Computed values

When ordered Ta0.5Nb0.5N [Pmm2, No. 25] (Pmm2-ordered, unlike-pair fraction 33%) is calculated with DFT (r2SCAN) (remark: doubtful: it includes the strain energy of another functional's geometry), the energy relative to the Pmm2 ordering with 17% unlike pairs is -1.195 meV atom⁻¹.